Computed values

At the DFT-HSE06 level, Mo substituting for Ti (site 2 of 2) in La4Ti3O12 (R-3) (1 in 6) (remark: doubtful: differences from other cells or methods may come from unequal k-meshes, smearings or other settings) shows a maximum local spin moment of 1.554 μ_B. At the DFT-r2SCAN level, the neutral La vacancy (next to 3 Sn and 3 Te) in La6Sn2Te3S (P-1, #2) (simulation box of 36 atoms) shows an average DOS within approximately ±0.4 eV of the Fermi level of 0.393 states/eV per atom. At the DFT-HSE06 level, Pd2Cu (I4/mmm) shows an average DOS within approximately ±0.4 eV of the Fermi level of 0.505 states/eV per atom. At the TASK level, a neutral P vacancy (site 1 of 3) in Ga4Al2N3P3 (R3) (24-atom cell) shows a theoretical largest energy gap near the Fermi level of 0.628 eV and a theoretical electronic gap between occupied and empty levels of 0.000 eV. At the DFT-r2SCAN level, Sr2Pd5AuGa2 (P4mm, #99) shows a mean atomic volume of 20 Å³ per atom. At the DFT-PBEsol level, AgHg3SbO6 (R-3c, #167) shows a ΔEf of -0.7 eV/atom. According to DFT-r2SCAN, La3Y2 (R-3m, #166) has a ΔEf of 0.0 eV/atom. At the optB88-vdW level, SrMgAl3 (I-4m2, #119) shows an average DOS within approximately ±0.4 eV of the Fermi level of 0.309 states/eV per atom. According to WC, aluminum diboride(11-20) (P6/mmm, #191) (film 4.5 angstroms in thickness) has an average DOS within approximately ±0.2 eV of the Fermi level of 0.313 states/eV per atom. According to DFT (LDA), Hf6CN (P312, #149) has a mean atomic volume of 17 Å³ per atom. According to PBEsol+U, the (010) surface of BaNiF4 (Cmc21) (21.6 Å film) (remark: doubtful: it includes the strain energy of another functional's geometry) has a surface energy of 0.3 J/m2. According to vdW-DF-cx, Hf substituting for Ca in CaPtAl2 (R3m) (1 in 8) has an average DOS within approximately ±0.4 eV of the Fermi level of 0.424 states/eV per atom. At the SCAN+rVV10 level, post-titanite CaGe2O5 (remark: doubtful: it includes the strain energy of another functional's geometry) shows a ΔEf of -2.4 eV/atom. According to DFT-PBEsol, a Co substitutional on Ru in Ta2RuNiSn2 (I-42d, #122) (substituted fraction x = 1/4) (remark: doubtful: it relaxed to a cell whose proportions differ from the given one's by over 8%) has a substitution energy of 0.1 eV. At the DFT-r2SCAN level, the neutral N vacancy in CoCNO2H5Cl2 (C2/c, #15) (relative to the pure elements, supercell of 48 atoms) (remark: doubtful: it includes the strain energy of another functional's geometry) shows a formation energy of 3.9 eV. At the DFT-r2SCAN level, Pd2Ni2AgIn5(11-20) (P3m1, #156) (film 6.6 angstroms in thickness) shows an E_vac − EF of 4.4 eV. At the PET-MAD-S 1.6 (machine-learned potential) level, Ge3SeTe2 (P3m1, #156) (remark: without LO-TO splitting) shows an ω_max(Γ) of 194 cm^-1. According to rev-vdW-DF2, hafnium trisulfide (P2_1/m, #11) has a B0 of 44 GPa. At the DFT-HSE06 level, Co2NiCu(1 0 0) (I-4m2, #119) (film 3.5 angstroms in thickness) (remark: doubtful: it includes the strain energy of another functional's geometry) shows a surface energy of 1.8 J/m2. At the PET-OMat-S (machine-learned potential) level, a neutral W antisite on the Ta site in Ta2WMo (Fm-3m, #225) (relative to the pure elements, supercell of 32 atoms) shows a formation energy of 0.1 eV. At the DFT-PBEsol level, HfZrTiNi4As2P2 (Pm, #6) shows a ΔEf of -0.9 eV/atom. According to r2SCAN+D4+SOC, a neutral Al antisite on the La site (next to 2 Al, 6 Ga and 4 La) in La3Ga3Al (P-1, #2) (relative to the pure elements, supercell of 28 atoms) (remark: doubtful: it includes the strain energy of another functional's geometry) has a formation energy of 1.4 eV. At the r2SCAN+SOC level, Zr3AlN (Cmcm, #63) shows an average DOS within approximately ±0.2 eV of the Fermi level of 0.526 states/eV per atom. At the DFT-r2SCAN level, Ta substituting for Nb in A15 Nb3Sn (Pm-3n) (1 in 24) (remark: doubtful: the cells may differ in a second way, such as a distortion that only some of them made, so their differences needn't come from the stated change) shows an average distance from the dopant site to its 14 nearest neighbors of 3.069 angstrom. At the DFT-HSE06 level, the neutral Co vacancy in Mo2Ru3Co3 (P-6m2, #187) (relative to the pure elements, supercell of 24 atoms) (remark: doubtful: it includes the strain energy of another functional's geometry) shows a formation energy of 1.7 eV. According to GW (G0W0 from r2SCAN), a (010)-oriented film of thallium fluoride (thickness ≈ 9 Å, Cs substituted for the outermost Tl) (remark: doubtful) has a theoretical direct band gap of 5.707 eV. According to DFT-HSE06, Pb5CdS6(10-10) (P-3m1, #164) (film 3.6 angstroms in thickness) has a theoretical direct band gap of 1.793 eV. At the DFT (LDA) level, the (10-10) surface of IrAl6Si2 (P-62m) (11.5 Å film) shows an average DOS within approximately ±0.2 eV of the Fermi level of 0.278 states/eV per atom. At the DFT-PBEsol level, the (110) surface of Pt5Au4 (I4/mmm) (12.0 Å film) shows an average DOS within approximately ±0.2 eV of the Fermi level of 1.007 states/eV per atom. At the DFT-PBEsol level, a Co substitutional on Ni in LaPdNi3B (P6/mmm, #191) (substituted fraction x = 1/18) shows an average DOS within approximately ±0.4 eV of the Fermi level of 0.444 states/eV per atom. According to mBJ, Ca2Ga2O5 (Ima2, #46) has a theoretical band gap of 4.4 eV. According to DFT-r2SCAN, Sb substituting for Si (next to 4 Mo, 3 Si and 3 Ti) in Ti4Mo2Si5 (C2/c) (1 in 20) has a substitution energy of 1.9 eV.